First-principles data

Compound & Symmetry & System & Functional & Remark & Highest phonon wavenumber at q = 0 (without LO–TO splitting) [cm⁻¹] \\
\hline
triclinic ordered Al$_{0.5}$Ga$_{1.5}$S$_3$ & No. 1 & - & DFT-HSE06 & without LO-TO splitting & 499 \\
trigonal ordered Ba$_{0.5}$Ca$_{0.5}$ZnGe & No. 164 & - & DFT-r2SCAN & without LO-TO splitting & 213 \\
hexagonal vanadium disilicide & - & - & DFT-r2SCAN & without LO-TO splitting & 428 \\
orthorhombic TaNb$_4$Mo intermetallic & No. 65 & -1% uniaxial strain along [100] & PET-OMAD-S (machine-learned potential) & without LO-TO splitting & 225 \\